CuPt-ordered In0.5Ga0.5P, -3.6% biaxial strain in the (10-10) plane, other dimensions held by GFN1-xTB (tight binding) → strain energy E_s 36.34 meV per atom, average of the two in-plane principal stresses (tension taken as positive) -7.246 GPa
CoO2Pt delafossite, -2.25% biaxial strain in the (0001) plane, other dimensions held by PET-MAD-S 1.6 (machine-learned potential) → strain energy E_s 18.70 meV per atom, average of the two in-plane principal stresses (tension taken as positive) -13.64 GPa
ordered Hf0.8Zr0.2N (space group R-3m, rhombohedral), -1.5% biaxial strain in the (0001) plane, other dimensions held by PET-MAD-S 1.6 (machine-learned potential) → strain energy E_s 8.699 meV per atom, average of the two in-plane principal stresses (tension taken as positive) -8.163 GPa
Ba2O6SnTi (space group Fm-3m, cubic), +1% biaxial strain in the (001) plane by rigid-ion Morse (force field) → strain energy E_s 1.958 meV per atom, average of the two in-plane principal stresses (tension taken as positive) 2.302 GPa
δ-molybdenum mononitride (space group P63mc, hexagonal), +2.25% uniaxial strain along [0001] by PBE (remark: doubtful) → strain energy E_s 9.055 meV per atom
GeSi5N8 (space group Pm), +2.25% biaxial strain in the (001) plane, other dimensions held by GFN1-xTB (tight binding) → strain energy E_s 14.90 meV per atom, average of the two in-plane principal stresses (tension taken as positive) 8.784 GPa
MoS8Sn2W (space group Pmm2, orthorhombic), -1.5% biaxial strain in the (100) plane by rev-vdW-DF2 (remark: doubtful: it includes the strain energy of another functional's geometry) → strain energy E_s 0.663 meV per atom
CdZnW2O8 (space group P2), +1.5% uniaxial strain along [010] by PET-OMat-S (machine-learned potential) → strain energy E_s 0.849 meV per atom, uniaxial stress (+ tensile, − compressive) 1.383 GPa
monoclinic dicopper tin trisulfide, +1% biaxial strain in the (001) plane by LDA → strain energy E_s 1.816 meV per atom, average of the two in-plane principal stresses (tension taken as positive) 1.521 GPa
Pb2Se4Si (space group P21/c, monoclinic), +3% uniaxial strain along [001] by GFN1-xTB (tight binding) → strain energy E_s 2.309 meV per atom, uniaxial stress (+ tensile, − compressive) 0.991 GPa
ordered Sn0.3Ge0.4Si0.3 (space group Cm, monoclinic), -0.8% biaxial strain in the (100) plane by GFN1-xTB (tight binding) → strain energy E_s 1.196 meV per atom, average of the two in-plane principal stresses (tension taken as positive) -0.929 GPa
BiNa2SbSc (space group P4/nmm, tetragonal), +2.4% biaxial strain in the (001) plane, other dimensions held by PET-OMat-S (machine-learned potential) → strain energy E_s 10.90 meV per atom, average of the two in-plane principal stresses (tension taken as positive) 2.101 GPa